When C15 TaV2 [Fd-3m] is calculated with vdW-DF-cx, the density of states within about 0.2 eV of the Fermi energy is 1.344 states/eV per atom.